Compound, Case, Theory, Remark, Segregation energy from the film's middle (negative if favorable) [eV per Hf]
a free-standing (101) film of 6 cation layers cut from anatase (I41/amd) TiO2, "2×1 cell, bare, doped with 1 Hf for Ti per 39 Å² cell, dopants in the second cation layer", r²SCAN on r²SCAN+rVV10 geometries, the same calculation in r2SCAN+rVV10 missed its lab check, -0.043
a free-standing (101) film of 6 cation layers cut from tetragonal (P42/nmc) ZrO2, "indexed on a 3.6 × 3.6 × 5.2 Å cell, bare, doped with 1 Hf for Zr per 45 Å² cell, dopants in the outermost cation layer", PBEsol on r²SCAN+rVV10 geometries, the same calculation in r2SCAN+rVV10 missed its lab check, 0.078